Simulation summary

| Compound | Symmetry | System | Method | Remark | Result |
|---|---|---|---|---|---|
| the gas-phase dissociative electron attachment e⁻ + ZrF(OH) → ZrF + OH⁻ | - | - | CCSD(T)//ωB97X-D3(BJ) | not checked against measurements; a ground state's spin is unsure | 0 K thermochemical threshold energy 3.61 eV |
| the gas-phase dissociation SiH3CH2SiH2Me → SiH2Me + CH2SiH3 | - | parent molecule: 1,3-disilabutane | B2GP-PLYP-D3(BJ)//ωB97X-D3(BJ) | not checked against measurements | ΔE_diss(0 K) 3.74 eV |
| beta-Si3N4 | P63/m | interstitial Ag, net spin 0 μB at charge -1 and 1 μB at charge -2 | r²SCAN | one charge is never the lowest (negative U); one vibration describes it poorly; from an extrapolated curve; such values missed their lab check | HR factor, q = -2, starting at the q = -1 geometry 47 |
| OH-functionalized amorphous SiO2 at 4.1 OH/nm² | - | etch step (*O)2SiCl2 + HF(g) → (*O)SiCl2F + *OH (HF breaking the Si-O back bond; once the site has reacted with 1 HCl), 1.45 nm² slab cell, reaction at the Si with starting bonds of 1.60 and 1.61 Å to O and 2.02 and 2.04 Å to Cl, of which the 1.61 Å one is cleaved | HSE06-D3(BJ)//r²SCAN+rVV10 | not checked against measurements; one patch of a glass that a learned potential made; one site of one small amorphous model; the surface is metastable, as it has a lower form | ΔE_ads prior to reaction (< 0 when bound) -0.63 eV; E(product) − E(separated reactants) -0.61 eV |
| initially bare AlN(10-10), after adsorbing 4.3 H per nm² | - | reaction H(g) → H(surface), 0.93 nm² cell | rev-vdW-DF2//r²SCAN+rVV10 | not checked against measurements | mean energy of reaction for building up this coverage from zero -3.30 eV |
| reaction CHCHCCH2O* + O* → CHCHCCHO* + OH* on the Ru(10-15) surface | - | - | RPBE//rev-vdW-DF2 | - | activation energy relative to the separately adsorbed reactants 1.78 eV |
| AlTi2C | P63/mmc, no. 194 | H_i, p(H2) = 1 bar, compound formation neglected | PBEsol on rescaled r²SCAN geometries | not checked against measurements; beyond the dilute limit, so only a formal value | base-10 logarithm of the solid solubility of hydrogen at 100 °C in atoms per matrix atom 1.7; base-10 logarithm of the solid solubility of hydrogen at 400 °C in atoms per matrix atom -0.6; base-10 logarithm of the solid solubility of hydrogen at 800 °C in atoms per matrix atom -1.6 |
| adsorbate-free wurtzite-type ZnO(10-10) | - | surface Zn atom (bonded to 3 O, and to Cl of the adsorbate; level with the adsorbate-free surface's top heavy atom; one of 3 alike) beside the adsorbed product of the step MoO2Cl* → MoO2* + Cl* (earlier: MoO2Cl2 dissociates at its bond to Cl), areal coverage of 0.75 per square nanometer | HSE06 ΔSCF on r²SCAN+rVV10 geometries | its lab check passed, but had no case like this; the product may have lower forms | Zn 2p3/2 chemical shift referenced to the substrate's own Zn 2p3/2 line 0.63 eV |
| the gas-phase ion-pair formation e⁻ + SnEt3 → SnEt2⁻ + C2H5⁺ + e⁻ | - | - | r²SCAN-D4//ωB97X-D3(BJ) | not checked against measurements | 0 K thermochemical threshold energy 8.76 eV |
| B substituting for Si at the (113) twin boundary in C54 TiSi2 | - | 1.4 solute atoms per nm², with a the shortest axis and c the longest | LAK + Landauer transport | the same calculation in r2SCAN missed its lab check on pure metals' clean boundaries; may not be converged | change in specific resistance relative to the clean grain boundary -0.060 fΩ m²; resistance-area product 1.60 fΩ m²; mean electron reflectivity 49.2 %; ballistic Landauer conductance per unit area 0.3069 ×10¹⁵ S/m² |
| aqueous-phase W–O bond scission in the WO3 cluster model WO2(OH)-OWO2OH by CH3COOH | - | 3 extra explicit H2O, [etchant] = 1 M, incoming ligand coordinates to the metal first | PBE0-D3(BJ)/SMD//B3LYP-D4 | this method missed its lab check; the change with temperature is unreliable; rough, as its top isn't a saddle; the metal has fewer neighbors than in many solids, so may react far more easily than its film; the metal may hold too few waters; ωB97M-V's barriers on metals are below measured ones; forms with a further bridge, which can be much lower, were left out | log10 of the per-bond transition state theory rate in s⁻¹ at 80 °C in 1 M etchant 5.2 |
| bixbyite In2O3(111) with a bridging hydroxyl coverage of 3.4 OH/nm² | - | reaction O-H* + Si2Cl6 → O-Si(SiCl3)Cl2* + HCl (first ligand exchange; SiCl3 = trichlorosilyl), 1.78 nm² surface cell | HSE06-D3(BJ)//r²SCAN+rVV10 | not checked against measurements; other bonds change too | ΔE_rxn from the separated reactants to the separated products -1.35 eV |
| reaction MnI(CO)3(g) → MnI(CO)2(g) + CO(g) | - | - | PBE0-D3(BJ)//ωB97X-D3(BJ) | not checked against measurements; a ground state's spin is unsure | ΔE_diss(0 K) 0.72 eV |
| clean (110) facet of Mo | - | bis(ethylcyclopentadienyl)ruthenium adsorbed on a full inhibitor layer of acetic acid (bound by AcOH → C2H3O* + O* + ½ H2; 3.9 per nm²), 1.54 nm² supercell | transition-state theory on rev-vdW-DF2//r²SCAN+rVV10 | not checked against measurements; with estimated vibrations | Arrhenius Ea for molecular desorption at 250 °C 0.76 eV; log10 k_des (k_des in s⁻¹) for desorption of the intact molecule at 150 °C 9.1; log10 k_des (k_des in s⁻¹) for desorption of the intact molecule at 250 °C 10.9; log10 k_des (k_des in s⁻¹) for desorption of the intact molecule at 350 °C 12.0 |
| chlorinated monoclinic HfO2(-111), with 9.2 Cl per nm² | - | reaction Hf* + 4 Cl* + 2 Hacac(g) → Hf vacancy + HfCl2(acac)2(g) + 2 HCl(g) at a top Hf atom (originally bonded to 4 O and 3 Cl), 1.31 nm² cell | r²SCAN+rVV10 | this method missed its lab check on which materials etch; includes the strain of a crowded layer; may include a rearrangement of the surface | overall reaction energy per removed atom 0.52 eV |
| Si(100)-(2×1) slab fully F-capped at the dimers, one F per dimer atom | - | etch step (*O)2(*SiF)SiF + F(g) → (*O)(*SiF)SiF2 + *O• (F• breaking the Si-O back bond, from the Si side; O inserted in two of its back bonds), 1.18 nm² surface cell | HSE06-D3(BJ)//r²SCAN+rVV10 with a ωB97M-V cluster correction | r2SCAN+rVV10 missed its lab check on barriers; a barrierless path may exist; its electronic state is in doubt; semilocal DFT tends to lower or remove radicals' barriers; the saddle covers only a later part of the step | energy of the transition state relative to the isolated reactants -2.69 eV |